First-principles data

GLLB-SC run on triclinic ordered CuGa2S3I0.5Br0.5 [P1, #1], under 6 GPa finished: theoretical band gap = 2.52 eV
revPBE0 run on cubic HfMnRhGe [F-43m, #216] finished: V/N = 14.6 Å3/atom
DFT (r2SCAN) run on monoclinic SnAsTe3 [P2_1/m, #11] finished: E_form = -0.08 eV atom⁻¹
DFT (r2SCAN) run on Fe4SiGe3 [Im-3m] finished: E_form = 0.18 eV atom⁻¹
DFT (r2SCAN) run on tetragonal Cr5Mo2 [I4/mmm, #139] finished: density of states within about 0.2 eV of the Fermi energy = 0.697 states/eV per atom
HISS+SOC run on triclinic IAtCl2 [P-1, #2] finished: average electron effective mass = 1.05 m_e
PET-OMat-S (machine-learned potential) run on cubic RbTlCu2H4 [F-43m, #216] finished: V/N = 14.4 Å3/atom
rev-vdW-DF2 run on cubic Xe [Fm-3m, #225], under 2 GPa finished: directionally averaged hole effective mass (harmonic mean) = 0.914 m_e
EAM (force field) run on rhombohedral FeCoPd5 [R3m, #160] finished: elastic stiffness coefficient c44 = 49.02 GPa, Poisson's ratio (Voigt–Reuss–Hill average) = 0.364, longitudinal sound velocity vl (polycrystalline) = 4.918 km s⁻¹, vt (polycrystal) = 2.275 km s⁻¹, elastic Debye temperature θD = 317.3 K
DFT (r2SCAN) run on AgC2N3 [Cmcm], -1% uniaxial strain along [001] finished: theoretical lowest direct bandgap = 3.615 eV
DFT (LDA) run on cubic Rb3RhH6 [Fm-3m, #225] finished: bulk modulus K = 29 GPa
optPBE-vdW run on monoclinic Li3SbO4 [C2/m, #12] (remark: doubtful) finished: directionally averaged hole effective mass (harmonic mean) = 2.273 m_e